Calculated properties

We ran DFT-PBEsol on the (112̄0) surface plane of Al₂AsSb (R3m, rhombohedral) (film thickness 18.7 Å) (remark: doubtful: it includes the strain energy of another functional's geometry) and found that its surface energy is 0.6 J/m².
When the (110) surface plane of chalcopyrite zinc tin phosphide (film thickness 4.0 Å) is calculated with rev-vdW-DF2 (remark: doubtful: it includes the strain energy of another functional's geometry), the surface energy is 0.7 J/m².
Experiment gives Bi (phase not stated) a mean surface energy of 0.55 J/m² (523 K). We ran DFT-PBE on the (112̄0) surface plane of bismuth-I (film thickness 13.7 Å) and found that its surface energy is 0.4 J/m².
When the (010) surface plane of MgCd₂ZnTe₄ (magnesium cadmium zinc telluride) (Cm, monoclinic) (film thickness 9.2 Å) is calculated with MACE-MPA-0 (machine-learned potential), the surface energy is 0.2 J/m².
When the (11-20) surface of Y2C electride (R-3m) (10.7 Å film) is calculated with DFT (LDA) (remark: doubtful: it includes the strain energy of another functional's geometry), the surface energy is 1.4 J/m².
We ran DFT-PBE on the (112̄0) surface plane of GeO₄Zn₃ (R3m, rhombohedral) (film thickness 8.5 Å) and found that its surface energy is 0.3 J/m².
When the (010) surface plane of Sb₄SeTe₅ (C2/m, monoclinic) (film thickness 8.5 Å) is calculated with DFT-PBEsol, the surface energy is 0.4 J/m².
We ran DFT-PBE on the (100) surface plane of PdNiSi₂ (palladium nickel silicide) (Pmn2₁, orthorhombic) (film thickness 5.1 Å) and found that its surface energy is 1.4 J/m².
We ran PET-MAD-S 1.6 (machine-learned potential) on the (110) surface plane of zinc-blende indium bismuthide (film thickness 14.5 Å) and found that its surface energy is 0.4 J/m².
We ran DFT-PBEsol on the (100) surface plane of TiVO₄ (titanium vanadium oxide) (I4̄m2, tetragonal) (film thickness 5.6 Å) and found that its surface energy is 0.7 J/m².
We ran EAM (force field) on the (100) surface plane of AgCu₂Al₃ intermetallic (C2, monoclinic) (film thickness 9.1 Å) and found that its surface energy is 1.2 J/m².
We ran PET-OMat-S (machine-learned potential) on the (100) surface plane of MoRuGe₂ (molybdenum ruthenium germanide) (P2₁, monoclinic) (film thickness 4.9 Å) (remark: doubtful) and found that its surface energy is 1.6 J/m².
We ran DFT-PBE on the (010) surface plane of MnP-type palladium monogermanide (Pnma, orthorhombic) (film thickness 5.3 Å) and found that its surface energy is 1.0 J/m².
When the (111) surface of TaAg3 (Pm-3m) (9.6 Å film) is calculated with DFT-PBEsol (remark: doubtful: it includes the strain energy of another functional's geometry), the surface energy is 1.2 J/m².
When the (101̄0) surface plane of ε-tantalum nitride (P6̄2m, hexagonal) (film thickness 12.0 Å) is calculated with DFT-PBEsol, the surface energy is 3.0 J/m².
When the (010) surface plane of GeO₄Sn (P2₁/c, monoclinic) (film thickness 9.3 Å) is calculated with DFT-PBE, the surface energy is 0.9 J/m².
When the (112̄0) surface plane of NiAl (nickel monoaluminide) (R3̄m, rhombohedral) (film thickness 5.5 Å) is calculated with MACE-MPA-0 (machine-learned potential), the surface energy is 1.6 J/m².
We ran MACE-MPA-0 (machine-learned potential) on the (100) surface plane of KNi₂Se₂ (potassium nickel selenide) (I4/mmm, tetragonal) (film thickness 5.8 Å) and found that its surface energy is 0.3 J/m².
When the (112̄0) surface plane of HfZrRu₂Sb₂ (hafnium zirconium ruthenium antimonide) (R3m, rhombohedral) (film thickness 6.6 Å) is calculated with DFT-PBEsol (remark: doubtful: the cell's symmetry or starting geometry may have kept it from a lower structure), the surface energy is 1.6 J/m².
Experimentally, Be (hcp, P63/mmc) has a mean surface energy of 1 J/m². We ran DFT-PBE on the (112̄0) surface plane of Be (beryllium) (P6₃/mmc, hexagonal) (film thickness 10.2 Å) and found that its surface energy is 2.1 J/m².
When the (010) surface plane of TiPdSi₂ (titanium palladium silicide) (Pmc2₁, orthorhombic) (film thickness 4.8 Å) is calculated with MACE-MPA-0 (machine-learned potential), the surface energy is 1.4 J/m².
When the (100) surface plane of In₅P₂Sb₃ (Imm2, orthorhombic) (film thickness 8.9 Å) is calculated with PET-MAD-S 1.6 (machine-learned potential), the surface energy is 0.5 J/m².
When the (112̄0) surface plane of MoP (molybdenum phosphide) (P6̄m2, hexagonal) (film thickness 6.5 Å) is calculated with DFT (LDA) (remark: doubtful: it includes the strain energy of another functional's geometry), the surface energy is 2.8 J/m².
We ran DFT (LDA) on the (100) surface plane of TiNiGe₂ (titanium nickel germanide) (Pmn2₁, orthorhombic) (film thickness 3.9 Å) (remark: doubtful: it includes the strain energy of another functional's geometry) and found that its surface energy is 1.4 J/m².
When the (111) surface plane of AuIn₂ intermetallic (Fm3̄m, cubic) (film thickness 7.7 Å) is calculated with DFT (LDA) (remark: doubtful: it includes the strain energy of another functional's geometry), the surface energy is 0.7 J/m².
We ran rSCAN on the (112̄0) surface plane of ScAlN₂ (scandium aluminum nitride) (R3m, rhombohedral) (film thickness 11.5 Å) (remark: doubtful: it includes the strain energy of another functional's geometry) and found that its surface energy is 1.5 J/m².
We ran DFT-PBEsol on the (001) surface of Te11Se (C2) (11.8 Å film) and found that its surface energy is 0.4 J/m².
In the lab, TiO2 (rutile, P42/mnm) shows a mean surface energy of 2.2 J/m² (anhydrous surface). When the (100) surface plane of titanium dioxide(B) (film thickness 11.7 Å) is calculated with r²SCAN+rVV10 (remark: doubtful: it includes the strain energy of another functional's geometry), the surface energy is 1.1 J/m².
When the (100) surface of GaAl2 (C2/m) (7.0 Å film) is calculated with r²SCAN+D3(BJ) (remark: doubtful: it includes the strain energy of another functional's geometry), the surface energy is 0.8 J/m².
Experimentally, Si (Fd-3m) has a surface energy of 1.23 J/m² ({111} implied). We ran PET-OMat-S (machine-learned potential) on the (001) surface plane of beta-tin silicon (I4₁/amd, tetragonal) (film thickness 6.6 Å) and found that its surface energy is 0.8 J/m².
When the (112̄0) surface plane of WC-type tungsten mononitride (film thickness 5.7 Å) is calculated with PW91 (remark: doubtful: it includes the strain energy of another functional's geometry), the surface energy is 1.8 J/m².
When the (101̄0) surface plane of greenockite (cadmium sulfide) (film thickness 18.1 Å) is calculated with PET-OMat-S (machine-learned potential), the surface energy is 0.3 J/m².